Calculated properties

Calculations on hexagonal Pd6Ge2Si in P-6, #174 (-3.6% biaxial strain in the (0001) plane, other dimensions held) with GGA-PBEsol yield a density of states within about 0.2 eV of the Fermi level of 0.189 states/eV per atom, an energy relative to the unstrained cell of 53.40 meV/atom and a mean in-plane stress, positive in tension of -17.96 GPa. With rev-vdW-DF2, we obtain for orthorhombic PdAuBi8 in C222, #21 (-3% biaxial strain in the (100) plane) a density of states within about 0.2 eV of the Fermi level of 0.571 states/eV per atom. Calculations on tetragonal Ag2InTaO5 in P4mm, #99 (at 15 GPa) with revPBE yield a density of states within about 0.2 eV of the Fermi level of 0.044 states/eV per atom. With rev-vdW-DF2, we obtain for monoclinic Nb2ZrPdSi4 in Pm, #6 a density of states within about 0.2 eV of the Fermi level of 0.548 states/eV per atom. With GGA-PBE, we obtain for rhombohedral In2As2AlP5 in R3m, #160 a density of states within about 0.2 eV of the Fermi level of 0.136 states/eV per atom. With r²SCAN, we obtain for tetragonal CoNiSi4 in P4/mmm, #123 (+3% biaxial strain in the (001) plane) a density of states within about 0.2 eV of the Fermi level of 0.162 states/eV per atom. Calculations on a 2D sheet of Ge2S2TeSe (+0.8% biaxial strain in its plane) with revPBE yield a density of states within about 0.2 eV of the Fermi level of 0.299 states/eV per atom. With TPSS, we obtain for B2 rhodium aluminide in Pm-3m, #221 (remark: doubtful: the average over energy may be far from the value at the Fermi level itself, and can even change the other way) a density of states within about 0.2 eV of the Fermi level of 0.263 states/eV per atom.